Computed values

When phosphorus on the germanium site near the GeO2/germanium(001) interface (3.6 Å into the Ge from interface 1) is calculated with r²SCAN (remark: one site in one model; one charge is only metastable; the same calculation in HSE06 missed its lab check), the (+1/0) charge transition level above the Ge VBM is 0.35 eV, the (+1/-1) charge transition level above the Ge VBM is 0.31 eV and the (0/-1) charge transition level above the Ge VBM is 0.27 eV.
We ran TASK on O vacancy close to the Ge(001)/HfO2 interface (3.5 Å into the amorphous HfO2 from interface 2, the lower (001) face of Ge against HfO2, at a site bonded to 3 Hf) (remark: one site in one model; the defect moves or rebonds away from this site; a lower structure may be missing; the same calculation in HSE06 missed its lab check) and found that its (+2/0) charge transition level above the Ge VBM is 0.46 eV.
We ran HISS on an interstitial H atom near the interface of an Al2O3 layer on Ge(001) (7.0 Å into the Ge from interface 2, the lower (001) face of Ge against Al2O3, bonded to 2 Ge at charge +1, bonded to 1 Ge at charge -1) (remark: one site in one model; the same calculation in HSE06 missed its lab check) and found that its (+1/-1) charge transition level above the Ge VBM is 0.55 eV.
When O vacancy close to the Ge(001)/SiO2 interface (2.8 Å into the amorphous SiO2 from interface 2, at a site bonded to 2 Si) is calculated with r²SCAN (remark: one site in one model; one charge is only metastable; the same calculation in HSE06 missed its lab check), the (+1/0) charge transition level above the Ge VBM is -1.93 eV.